crystal  symmetry  method  result
cubic Rh2As  Fm-3m  r²SCAN  interband ε_2 at 0.5 eV 16; interband ε_2 at 0.75 eV 12; interband ε_2 at 1 eV 15; interband ε_2 at 1.25 eV 15; interband ε_2 at 1.5 eV 14; interband ε_2 at 2 eV 16
ZrFeRu2C  P4/mmm  r²SCAN  interband ε_2 at 0.5 eV 23; interband ε_2 at 0.75 eV 19; interband ε_2 at 1 eV 18; interband ε_2 at 1.25 eV 15; interband ε_2 at 1.5 eV 20; interband ε_2 at 2 eV 27
hexagonal NiHf6Si2  P-62m  r²SCAN  interband ε_2 at 0.5 eV 79; interband ε_2 at 0.75 eV 32; interband ε_2 at 1 eV 24; interband ε_2 at 1.25 eV 23; interband ε_2 at 1.5 eV 24; interband ε_2 at 2 eV 21
tetragonal AlGa3Ir4La2  P-4m2  r²SCAN  interband ε_2 at 0.5 eV 52; interband ε_2 at 0.75 eV 39; interband ε_2 at 1 eV 21; interband ε_2 at 1.25 eV 22; interband ε_2 at 1.5 eV 27; interband ε_2 at 2 eV 23
tetragonal Ir6NiMn  P4/mmm  r²SCAN  interband ε_2 at 3 eV 19; interband ε_2 at 5 eV 7.4
cubic TlCs2F6  Fm-3m  r²SCAN  interband ε_2 at 3 eV 0.00; interband ε_2 at 5 eV 0.01
tetragonal Pt7YP2  I4/mmm  r²SCAN  interband ε_2 at 0.5 eV 31; interband ε_2 at 0.75 eV 20; interband ε_2 at 1 eV 25; interband ε_2 at 1.25 eV 25; interband ε_2 at 1.5 eV 27; interband ε_2 at 2 eV 24
orthorhombic MnMoTa2  Pmma  r²SCAN  interband ε_2 at 0.5 eV 37; interband ε_2 at 0.75 eV 33; interband ε_2 at 1 eV 39; interband ε_2 at 1.25 eV 27; interband ε_2 at 1.5 eV 26; interband ε_2 at 2 eV 29
Y6P2Se3S  C2/m  r²SCAN  interband ε_2 at 3 eV 3.4; interband ε_2 at 5 eV 7.6
orthorhombic Al4RhLa  Pmma  r²SCAN  interband ε_2 at 3 eV 16; interband ε_2 at 5 eV 9.6
monoclinic IrNiTa  C2/m  r²SCAN  interband ε_2 at 0.5 eV 68; interband ε_2 at 0.75 eV 54; interband ε_2 at 1 eV 37; interband ε_2 at 1.25 eV 30; interband ε_2 at 1.5 eV 30; interband ε_2 at 2 eV 23
B2 HfRu  Pm-3m  r²SCAN  interband ε_2 at 3 eV 17; interband ε_2 at 5 eV 14
tetragonal In4AuCa5  P4/mmm  r²SCAN  interband ε_2 at 3 eV 7.3; interband ε_2 at 5 eV 4.5
tetragonal Zn4Ag3Sc  P4/mmm  r²SCAN  interband ε_2 at 3 eV 18; interband ε_2 at 5 eV 5.4
hexagonal GaCuLa  P-6m2  r²SCAN  interband ε_2 at 0.5 eV 57; interband ε_2 at 0.75 eV 34; interband ε_2 at 1 eV 28; interband ε_2 at 1.25 eV 30; interband ε_2 at 1.5 eV 26; interband ε_2 at 2 eV 13
tetragonal Al4Au3CuBa2  P-4m2  r²SCAN  interband ε_2 at 3 eV 6.5; interband ε_2 at 5 eV 6.0
monoclinic Cu5Pt2  C2/c  r²SCAN  interband ε_2 at 3 eV 11; interband ε_2 at 5 eV 5.1
rhombohedral ZnAu2AgSc4  R-3m  r²SCAN  interband ε_2 at 3 eV 8.5; interband ε_2 at 5 eV 6.7
Hf2Nb2Au  I4/mmm  r²SCAN  interband ε_2 at 0.5 eV 87; interband ε_2 at 0.75 eV 68; interband ε_2 at 1 eV 48; interband ε_2 at 1.25 eV 27; interband ε_2 at 1.5 eV 23; interband ε_2 at 2 eV 25
cubic Pd6AgYO8  Pm-3  r²SCAN  interband ε_2 at 0.5 eV 13; interband ε_2 at 0.75 eV 6.9; interband ε_2 at 1 eV 8.1; interband ε_2 at 1.25 eV 13; interband ε_2 at 1.5 eV 13; interband ε_2 at 2 eV 10
orthorhombic In2Ni2Mg  Pmmn  r²SCAN  interband ε_2 at 0.5 eV 69; interband ε_2 at 0.75 eV 28; interband ε_2 at 1 eV 18; interband ε_2 at 1.25 eV 14; interband ε_2 at 1.5 eV 12; interband ε_2 at 2 eV 8.0
Pd6AuBi2  C2/m  r²SCAN  interband ε_2 at 0.5 eV 93; interband ε_2 at 0.75 eV 50; interband ε_2 at 1 eV 36; interband ε_2 at 1.25 eV 30; interband ε_2 at 1.5 eV 25; interband ε_2 at 2 eV 18
orthorhombic AuTm2  Pnma  r²SCAN  interband ε_2 at 3 eV 8.9; interband ε_2 at 5 eV 5.8
orthorhombic ZrNiS2  Pnma  r²SCAN  interband ε_2 at 3 eV 9.5; interband ε_2 at 5 eV 6.6